DFT results

| Formula | Space group | System | Method | Electron affinity [eV] |
|---|---|---|---|---|
| Hf3Se5S | P31m, no. 157 | freestanding sheet, 2 ML | r2SCAN+D3(BJ) | 5.00 |
| tetragonal gamma-lithium metaaluminate (001) | - | 9.4-Å-thick slab | DFT-PBE | 2.57 |
| ordered In0.5Ga0.5Se | - | neutral V_Se (next to 3 In) in a sheet, 36-atom simulation cell, biaxially strained in-plane by +2% | DFT-PBEsol | 4.60 |
| ordered InSe0.5S0.5 | P-3m1, no. 164 | freestanding sheet, 2 ML | PBE+D3 | 4.51 |